DFT results

| Compound | System | Method | Remark | r(B_attacked–N_leaving) [angstrom] | Distance between the attacked B and the F of the molecule [angstrom] | Distance between the F of the molecule and the transferred H [angstrom] | d(N_leaving–H_transferred) [angstrom] |
|---|---|---|---|---|---|---|---|
| a-BN with sp² hybridization | reaction B-N + HF → B-F + H-N of one molecule with one B-N bond, in the transition state of attack at B bonded to 3 N, leaving N bonded to 3 B at 95° and 139° to the reacting bond, a single 1.46 Å bond selected for low TS energy | r2SCAN+rVV10 | the glass is a bond-switching model; the highest of 2 saddles | 1.52 | 2.80 | 1.07 | 1.43 |
| amorphous SiBCN with 8 at.% H (Si₂₈B₂₄N₅₄C₈H₁₀ model) | reaction B-N + HF → B-F + H-N of one molecule with one B-N bond, at one 1.44 Å bond picked for a low transition state, with the attacked B bonded to 3 N, and the leaving N to 1 H, 1 B and 1 Si at angles of 116° and 118° to the bond, with the molecule beside it, before it reacts | r2SCAN+rVV10 | the glass is a bond-switching model | 1.44 | 4.15 | 0.97 | 4.36 |